Simulation summary

crystal & space group & case & theory & remark & result \\
\hline
tetragonal Pb₃Ga₂O₆ & I4/mmm, no. 139 & - & mBJ & - & mean electron mass 0.47 electron masses \\
cubic CsRbV₂N₄ & F4̄3m, no. 216 & - & DFT-r2SCAN & - & volume 17.7 Å³ per atom \\
tetragonal Ru₃CdSiGe & I4/mmm, no. 139 & - & rev-vdW-DF2 & - & density of states within about 0.4 eV of the Fermi level 0.630 states/eV per atom \\
VPd3 & Pm-3m & +2.25% uniaxial strain along [111] & DFT-HSE06 & not the ground state; doubtful & lowest optical phonon at the zone centre (negative if imaginary) 101.0 cm⁻¹ \\
HfZrCN & P-6m2 & - & revTPSS & - & density of states within about 0.2 eV of the Fermi level 0.246 states/eV per atom \\
orthorhombic In₂Al₂P₃Sb & Pmm2, no. 25 & - & PET-OMat-S+D3(BJ) (machine-learned potential) & without LO-TO splitting & top optical phonon 412 cm⁻¹ \\
tetragonal Zr₂GaBi₃ & P4̄m2, no. 115 & - & DFT-PBEsol & without LO-TO splitting & top optical phonon 180 cm⁻¹ \\
tetragonal CaAg₂SiSe₄ & I4̄2m, no. 121 & - & DFT-PBEsol & - & lowest optical phonon at the zone centre (negative if imaginary) -41.75 cm⁻¹ \\